Calculated properties

Q: What does the mean of r2SCAN and BEEF-vdW give for O/Nb(110) at +1.5% strain?
A: The adsorption energy of atomic oxygen at 1/4 monolayer coverage is -4.90 eV, the adsorption energy of oxygen on increasing the coverage from 1/4 to 1/2 ML is -4.64 eV, the O adsorption energy (θ = 1/2 → 1 ML) is -3.95 eV, the adsorption-induced work-function shift ΔΦ at θ = 1/4 ML is -0.10 eV, the perpendicular O vibrational frequency at 1/4 ML is 461 1/cm and the energy change ΔE for reversing the order of the top two layers beneath an oxygen adlayer is 0.00 eV atom⁻¹.

Task: estimate the r2SCAN (our DFT code) result for O adsorbed on monolayer Al on Ag(111) under +3% strain.
Answer: adsorption energy of atomic oxygen at 1/4 monolayer coverage -4.34 eV, adsorption energy of oxygen on increasing the coverage from 1/4 to 1/2 ML -5.11 eV, O adsorption energy (θ = 1/2 → 1 ML) -6.04 eV and adsorption-induced work-function shift ΔΦ at θ = 1/4 ML -0.09 eV

Q: What does BEEF-vdW (Quantum ESPRESSO) give for O/Cr(110) at +3% strain?
A: The adsorption energy of atomic oxygen at 1/4 monolayer coverage is -4.33 eV, the adsorption energy of oxygen on increasing the coverage from 1/4 to 1/2 ML is -3.81 eV, the adsorption-induced work-function shift ΔΦ at θ = 1/4 ML is 0.24 eV and the perpendicular O vibrational frequency at 1/4 ML is 484 1/cm.

Task: estimate the PET-MAD (a learned potential) result for O on a monolayer Rh skin over a Tc interlayer on Rh(111).
Answer: adsorption energy of atomic oxygen at 1/4 monolayer coverage -2.53 eV, adsorption energy of oxygen on increasing the coverage from 1/4 to 1/2 ML -2.00 eV, O adsorption energy (θ = 1/2 → 1 ML) -0.972 eV and perpendicular O vibrational frequency at 1/4 ML 474 1/cm

Q: What does the mean of r2SCAN and BEEF-vdW give for O/Pt(111) at -1% strain?
A: The adsorption energy of atomic oxygen at 1/4 monolayer coverage is -0.955 eV, the adsorption energy of oxygen on increasing the coverage from 1/4 to 1/2 ML is -0.378 eV, the O adsorption energy (θ = 1/2 → 1 ML) is 0.8 eV, the adsorption-induced work-function shift ΔΦ at θ = 1/4 ML is 0.11 eV, the perpendicular O vibrational frequency at 1/4 ML is 466 1/cm and the energy change ΔE for reversing the order of the top two layers beneath an oxygen adlayer is 0.00 eV atom⁻¹.

Q: What does BEEF-vdW (Quantum ESPRESSO) give for O/Be(0001) at -4.9% strain?
A: The adsorption energy of atomic oxygen at 1/4 monolayer coverage is -3.45 eV, the adsorption energy of oxygen on increasing the coverage from 1/4 to 1/2 ML is -2.50 eV, the O adsorption energy (θ = 1/2 → 1 ML) is 0.577 eV, the adsorption-induced work-function shift ΔΦ at θ = 1/4 ML is 0.68 eV and the perpendicular O vibrational frequency at 1/4 ML is 547 1/cm.

Task: estimate the r2SCAN (our DFT code, four layers) result for O/Ru(0001) at +2% strain.
Answer: adsorption energy of atomic oxygen at 1/4 monolayer coverage -3.18 eV and adsorption-induced work-function shift ΔΦ at θ = 1/4 ML 0.19 eV

Task: estimate the BEEF-vdW (VASP, free layers: 2, k points: 12, layers: 5) result for O/Pd(111) at +1% strain.
Answer: adsorption energy of atomic oxygen at 1/4 monolayer coverage -1.18 eV and adsorption-induced work-function shift ΔΦ at θ = 1/4 ML 0.59 eV